Simulation summary

Cr2BrCl5, sheet; HSEsol (remark: doubtful); ionization potential 7.99 eV